DFT results

[r²SCAN] ScNb3B8 (space group P6/mmm, No. 191): E_form = -0.85 eV/atom
[r²SCAN+rVV10] BiSe2 (space group C2/m): E_form = -0.35 eV/atom